hydroxylated monoclinic HfO2(-111), 2.3 terminal and 2.3 bridging OH groups per square nanometre, after 4.6 OH-to-fluorine exchanges per square nanometre, one impact of a neutral 50 eV Ar atom, perpendicular incidence, target point 0.1 Å from the highest Hf, line 1.88 Å from F lying 0.6 Å above the top and 0.10 Å from Hf lying 0.4 Å below the top, substrate at 0 K, depth zero at the host's highest atom and negative above it by r2SCAN molecular dynamics (remark: the pseudopotentials make the closest collision's repulsion too high; one trajectory, not a mean) -> distance from the impinging particle to its closest neighbor after 26.8 fs of simulation time 1.69 Å, distance from the impinging particle to its closest neighbor after 33.7 fs of simulation time 2.57 Å, distance from the impinging particle to its closest neighbor after 40.1 fs of simulation time 3.03 Å, distance from the impinging particle to its closest neighbor after 46.4 fs of simulation time 3.47 Å
Cl-passivated 2×1 Si(100) surface with each dimer atom capped by a single Cl, one impact of a neutral 25 eV He atom, θ = 0°, impact point 0.1 Å from the uppermost Si atom, impact parameter 0.75 Å to an Cl at +1.9 Å and 0.10 Å to an Si at 0 Å relative to the top, Ts = 0 K, depth positive below the highest host atom, negative above by r2SCAN molecular dynamics (remark: one trajectory, not a mean) -> distance from the impinging particle to its closest neighbor after 13.4 fs of simulation time 1.55 Å, distance from the impinging particle to its closest neighbor after 15.9 fs of simulation time 1.24 Å, distance from the impinging particle to its closest neighbor after 26.3 fs of simulation time 1.33 Å, distance from the impinging particle to its closest neighbor after 29.4 fs of simulation time 0.93 Å, distance from the impinging particle to its closest neighbor after 38.7 fs of simulation time 2.12 Å, distance from the impinging particle to its closest neighbor after 49.1 fs of simulation time 1.42 Å